DFT results

crystal	symmetry	method	remark	electron-phonon resistivity at 300 K [uOhm cm]	lab value
AlB2-type yttrium diboride	-	r2SCAN	-	14.5	resistivity = 39 μΩ cm (298 K)
WTaGeSi₃	No. 38	r2SCAN	-	13.4	-
CaRh₄P₃	No. 123	r2SCAN	-	21.1	-
Ti₂MoSi	No. 40	r2SCAN	doubtful	119.4	-